Within r²SCAN, ordered SnS$_{1.5}$Se$_{0.5}$ (space group Imm2) is found to have a formation enthalpy of -0.49 eV/atom.
Within HSEsol+SOC, Ga3AlPBi3 (space group Pmm2) is found to have a calculated band-gap energy of 0.00 eV.
Ba2GeO4 (space group Ama2) was studied in r²SCAN (remark: without LO-TO splitting), where its highest optical phonon frequency at Γ equals 742 cm-1.
Within PBEsol, MgCdSn2P2As2 (space group P1) is found to have a min. optical phonon freq. at Γ (imag. as negative) of 55.01 cm-1.
LaRu2In2C (space group P4/mmm) was studied in HSE06, where its calculated band-gap energy equals 0.00 eV.
Within r²SCAN, SnCSi (space group Imm2) (-1.2% biaxial strain in the (001) plane) is found to have a density of states within about 0.2 eV of the Fermi energy of 0.191 states/eV per atom, a ΔE vs. the undeformed cell of 2.849 meV atom⁻¹ and an average of the two in-plane principal stresses (tension taken as positive) of -2.244 GPa.
NbW3Ti2C3 (space group P3m1) was studied in HSE06, where its calculated band-gap energy equals 0.00 eV.
NaICl$_2$ (space group P6$_3$/mmc) was studied in MACE-MPA-0 (machine-learned potential), where its elastic modulus C$_{44}$ equals 1.03 GPa and its Hill-averaged Poisson ratio equals 0.355.